DFT results

BiP (Pnma), at a pressure of 0.5 GPa by r2SCAN meta-GGA -> ΔH relative to C2/m 40.13 meV/atom